DFT results

NiTi2 (Fm-3m), Ag substitutional on Ni (Ag(Ni)), on 1 of 8 sublattice sites; PBEsol (remark: doubtful); total magnetization of the cell: 1.505 μ_B
2H-molybdenum(IV) selenide, Nb substitutional on Mo (Nb(Mo)), 25% Nb-doped, under +3% (0001) epitaxial strain; LDA (remark: doubtful); total magnetization of the cell: 0.000 μ_B; largest on-site spin moment: 0.000 μ_B
ordered Ge1.5Si1.5N4 (R3), neutral vacancy on the N sublattice (V(N)) (next to 2 Ge and 1 Si), 28 atoms/cell; PBE (remark: doubtful: the moment doesn't fit the electron count, so bands are partly filled on this k-mesh); total magnetization of the cell: 0.898 μ_B; largest on-site spin moment: 0.065 μ_B
YSc2InN4 (P4/mmm), O substituting for N (next to 2 In and 4 Sc), 1 in 16; PBEsol (remark: doubtful); total magnetization of the cell: 0.182 μ_B; largest on-site spin moment: 0.015 μ_B
ordered In0.5Al0.5N (P3m1), Si substitutional on N (Si(N)) (next to 3 Al and 1 In), on 1 of 18 sublattice sites; vdW-DF-C09; total magnetization of the cell: 1 μ_B; largest on-site spin moment: 0.398 μ_B
PtSSe (P3m1), Bi substitutional on Pt (Bi(Pt)) (next to 6 Se), on 1 of 8 sublattice sites; HSE06 (remark: doubtful); total magnetization of the cell: 0.500 μ_B; largest on-site spin moment: 0.044 μ_B
CuGaW2O8 (P2), neutral vacancy on the W sublattice (V(W)) (6-fold site), 24 atoms/cell; r2SCAN; total magnetization of the cell: 2 μ_B; largest on-site spin moment: 0.774 μ_B
ScGaAl2N4 (Pm), O substituting for N (next to 1 Al, 2 Ga and 1 Sc), under +1.6% of biaxial strain in the (001) plane ({10-10} on the underlying hexagonal axes), 25% O; WC (remark: doubtful: the moment doesn't fit the electron count, so bands are partly filled on this k-mesh); total magnetization of the cell: 0.566 μ_B; largest on-site spin moment: 0.083 μ_B
alpha-quartz germanium oxide, neutral vacancy on the Ge sublattice (V(Ge)), 27 atoms/cell; PBE; total magnetization of the cell: 4 μ_B; largest on-site spin moment: 0.614 μ_B
In2Ga3P5 (Cm), Pb substituting for Ga (site 3 of 3), 11.1% Pb; PBEsol (remark: doubtful); total magnetization of the cell: 0.232 μ_B; largest on-site spin moment: 0.022 μ_B
In3GaSe3S (P3m1), P substituting for Se (site 2 of 3), 1 in 12; PBE+D3(BJ) (remark: doubtful: the moment doesn't fit the electron count, so bands are partly filled on this k-mesh); total magnetization of the cell: 0.555 μ_B; largest on-site spin moment: 0.066 μ_B
M'-yttrium orthotantalate, neutral vacancy on the Ta sublattice (V(Ta)), 24 atoms/cell; PBE; total magnetization of the cell: 4.999 μ_B; largest on-site spin moment: 0.888 μ_B
Li6MgCl8 (I4/mmm), Co substitutional on Li (Co(Li)), on 1 of 12 sublattice sites; PBEsol; total magnetization of the cell: 1.999 μ_B; largest on-site spin moment: 1.833 μ_B
ordered Sn0.2Si0.8C (P3m1), neutral vacancy on the C sublattice (V(C)) (site 4 of 5), 30 atoms/cell; HSEsol (remark: doubtful: the moment doesn't fit the electron count, so bands are partly filled on this k-mesh); total magnetization of the cell: 0.667 μ_B; largest on-site spin moment: 0.062 μ_B
NaYZnN2 (I4mm), Al substitutional on Zn (Al(Zn)), on 1 of 5 sublattice sites; PBE; total magnetization of the cell: 0.969 μ_B; largest on-site spin moment: 0.065 μ_B
SnSi2CGe2 (P3m1), As substituting for Ge (3-fold site), under -2% of biaxial strain in the (0001) plane (on the ordered crystal's own axes), 1 in 8; HSEsol (remark: doubtful); total magnetization of the cell: 0.000 μ_B; largest on-site spin moment: 0.001 μ_B
KSbO3 (R-3), Sn substituting for Sb, 1 in 8; PBE; total magnetization of the cell: 1 μ_B; largest on-site spin moment: 0.116 μ_B
sinoite (disilicon dinitride oxide), As substitutional on O (As(O)), on 1 of 6 sublattice sites; PBE; total magnetization of the cell: 1 μ_B; largest on-site spin moment: 0.372 μ_B
YGa2N3 (P3m1), neutral vacancy on the Ga sublattice (V(Ga)) (site 1 of 2), 24 atoms/cell; PBEsol; total magnetization of the cell: 3 μ_B; largest on-site spin moment: 0.800 μ_B
YAl3N4 (C2/m), Cd substitutional on Al (Cd(Al)) (6-fold site), on 1 of 12 sublattice sites; PBEsol (remark: doubtful); total magnetization of the cell: 0.111 μ_B; largest on-site spin moment: 0.020 μ_B
Hf2N2S (Immm), neutral N self-interstitial (N(i)), 25 atoms/cell; r2SCAN; total magnetization of the cell: 1 μ_B; largest on-site spin moment: 0.322 μ_B
LaCu2InO4 (C2/m), N substitutional on O (N(O)) (2-fold site), (001) biaxial strain ε_∥ = +2% (ordered-cell indexing), 25% N; PBE; total magnetization of the cell: 1 μ_B; largest on-site spin moment: 0.320 μ_B
ordered Mg0.75Zn0.25O (Cmmm), neutral vacancy on the Zn sublattice (V(Zn)), 32 atoms/cell; r2SCAN+D4; total magnetization of the cell: 2 μ_B; largest on-site spin moment: 0.217 μ_B
gallium(III) nitride, neutral vacancy on the Ga sublattice (V(Ga)), 36 atoms/cell; PBEsol (remark: doubtful: the moment doesn't fit the electron count, so bands are partly filled on this k-mesh); total magnetization of the cell: 1.404 μ_B; largest on-site spin moment: 0.456 μ_B
willemite-II trisilicon tetranitride (I-43d), C substitutional on N (C(N)), 6.25% C doping; r2SCAN+D4; total magnetization of the cell: 1 μ_B; largest on-site spin moment: 0.386 μ_B
HfZr3O8 (P-42m), Y substituting for Zr (4-fold site), 16.7% Y; r2SCAN; total magnetization of the cell: 1 μ_B; largest on-site spin moment: 0.069 μ_B
α-cristobalite silicon dioxide (P4_12_12), neutral vacancy on the Si sublattice (V(Si)), 24 atoms/cell; PBE; total magnetization of the cell: 4 μ_B; largest on-site spin moment: 0.560 μ_B
ZrHfO4 (P-4m2), Sc substituting for Hf, 1 in 4; PBEsol (remark: doubtful); total magnetization of the cell: 0.249 μ_B; largest on-site spin moment: 0.018 μ_B
LiC (Immm), neutral Li vacancy, 32-atom cell; LDA; total magnetization of the cell: 1 μ_B; largest on-site spin moment: 0.115 μ_B
lead zirconate titanate 50/50 (Pmm2), Bi substitutional on Pb (Bi(Pb)), 12.5% Bi doping; r2SCAN (remark: doubtful: the moment doesn't fit the electron count, so bands are partly filled on this k-mesh); total magnetization of the cell: 0.704 μ_B; largest on-site spin moment: 0.234 μ_B
C5Si (P3m1), neutral C self-interstitial (C(i)), in-plane biaxial strain of +0.75%, (0001) orientation (pseudocubic {111}), 54-atom simulation cell; PBE+D3(BJ) (remark: doubtful); total magnetization of the cell: 0.438 μ_B; largest on-site spin moment: 0.216 μ_B
wurtzite magnesia, Fe substitutional on Mg (Fe(Mg)), on 1 of 18 sublattice sites; mBJ; total magnetization of the cell: 4 μ_B; largest on-site spin moment: 3.639 μ_B